First-principles data

ThIr3B2 (space group P6/mmm, No. 191) / DFT-PBEsol / formation energy -0.71 eV per atom
Ga4P3HS (space group Pmn2_1, No. 31) / r²SCAN+D4 / density 3.68 g/cm³ / energy above competing phases 39 meV/atom
Na6ZrO5 (space group I4mm, No. 107) / DFT-r2SCAN / magnetic moment 0.00 μB per atom
Cs2LiLaI6 (space group P-3m1) / r²SCAN+rVV10 / density 4.46 g/cm³ / energy above competing phases 13 meV/atom / cohesive energy 3.31 eV/atom; vs lab value: Cs2LiLaI6 (elpasolite, Fm-3m): density 4.3 g/cm³ (approximate value, Ce-doped)